DFT results

Ba3Ca2Au2Te2 (R-3m) by r2SCAN+rVV10 => crystallographic density Dx 5.57 g/cm^3, E_compound − E_competing phases 89 meV per atom, cohesive energy of the solid 3.87 eV atom⁻¹, DOS at the Fermi level 0.29 per eV per atom
ZrTiAs (I4/mmm) by r2SCAN+rVV10 => crystallographic density Dx 6.75 g/cm^3, E_compound − E_competing phases -90 meV per atom, cohesive energy of the solid 5.78 eV atom⁻¹, DOS at the Fermi level 0.46 per eV per atom
Sn2TeCl2 (#12) by r2SCAN+rVV10 => crystallographic density Dx 4.83 g/cm^3, cohesive energy of the solid 3.19 eV atom⁻¹
RbB2F7 (#5) by r2SCAN+rVV10 => crystallographic density Dx 2.98 g/cm^3, E_compound − E_competing phases 19 meV per atom, cohesive energy of the solid 5.12 eV atom⁻¹
TlAgTe2 (#166) by PBE => crystallographic density Dx 8.10 g/cm^3, E_compound − E_competing phases 83 meV per atom, cohesive energy of the solid 2.42 eV atom⁻¹, DOS at the Fermi level 0.78 per eV per atom
CsInSiS4 (#5) by r2SCAN+rVV10 => crystallographic density Dx 3.18 g/cm^3, cohesive energy of the solid 3.97 eV atom⁻¹
SrZn2P2 (P-3m1) by r2SCAN+rVV10 => crystallographic density Dx 4.60 g/cm^3, E_compound − E_competing phases -99 meV per atom, cohesive energy of the solid 3.32 eV atom⁻¹
BiTeCl (#62) by r2SCAN+rVV10 => crystallographic density Dx 6.94 g/cm^3, E_compound − E_competing phases 24 meV per atom, cohesive energy of the solid 2.81 eV atom⁻¹
CuSi4P3 (#38) by r2SCAN => crystallographic density Dx 3.03 g/cm^3, cohesive energy of the solid 4.28 eV atom⁻¹, DOS at the Fermi level 0.053 per eV per atom
CsAl3O5 (C2/c) by r2SCAN => crystallographic density Dx 3.30 g/cm^3, E_compound − E_competing phases 93 meV per atom, cohesive energy of the solid 5.83 eV atom⁻¹
Ta2ReTc (#123) by r2SCAN => crystallographic density Dx 16.69 g/cm^3, E_compound − E_competing phases 0 meV per atom, cohesive energy of the solid 7.97 eV atom⁻¹, DOS at the Fermi level 0.20 per eV per atom
ThPt2Be2 (I4/mmm) by r2SCAN => crystallographic density Dx 13.32 g/cm^3, E_compound − E_competing phases 88 meV per atom, cohesive energy of the solid 5.84 eV atom⁻¹, DOS at the Fermi level 0.55 per eV per atom
Mg3O2(OH)2 (P-3m1) by r2SCAN+rVV10 => crystallographic density Dx 3.03 g/cm^3, E_compound − E_competing phases 18 meV per atom, cohesive energy of the solid 4.78 eV atom⁻¹
MgHfOs2 (#225) by PBEsol => crystallographic density Dx 15.33 g/cm^3, DOS at the Fermi level 1.02 per eV per atom
Ga12P10Se2S (#44) by r2SCAN => crystallographic density Dx 4.23 g/cm^3, E_compound − E_competing phases 2 meV per atom, cohesive energy of the solid 3.60 eV atom⁻¹
CsSbB2O6 (#33) by r2SCAN => crystallographic density Dx 4.56 g/cm^3, E_compound − E_competing phases 15 meV per atom, cohesive energy of the solid 5.46 eV atom⁻¹
BeCrO4 (#82) by r2SCAN => crystallographic density Dx 2.33 g/cm^3, cohesive energy of the solid 5.22 eV atom⁻¹
K3TmU3O12 (#166) by r2SCAN => crystallographic density Dx 6.50 g/cm^3, E_compound − E_competing phases 34 meV per atom
BeSbHBO4(OH) (#1) by r2SCAN+rVV10 => crystallographic density Dx 4.20 g/cm^3, E_compound − E_competing phases 81 meV per atom, cohesive energy of the solid 5.07 eV atom⁻¹
RuCu4Al7 (#166) by r2SCAN => crystallographic density Dx 5.24 g/cm^3, E_compound − E_competing phases 37 meV per atom, cohesive energy of the solid 4.24 eV atom⁻¹, DOS at the Fermi level 0.25 per eV per atom
NaWO3F (#4) by r2SCAN+rVV10 => crystallographic density Dx 5.98 g/cm^3, E_compound − E_competing phases 2 meV per atom, cohesive energy of the solid 5.72 eV atom⁻¹
Ba3CaIr2O9 (#164) by r2SCAN => crystallographic density Dx 7.73 g/cm^3, E_compound − E_competing phases 2 meV per atom, cohesive energy of the solid 5.40 eV atom⁻¹, DOS at the Fermi level 0.16 per eV per atom
MoSBr (#216) by r2SCAN => crystallographic density Dx 5.49 g/cm^3, E_compound − E_competing phases -24 meV per atom, cohesive energy of the solid 4.23 eV atom⁻¹
La2ScIn (#123) by r2SCAN => crystallographic density Dx 6.16 g/cm^3, cohesive energy of the solid 3.89 eV atom⁻¹, DOS at the Fermi level 0.925 per eV per atom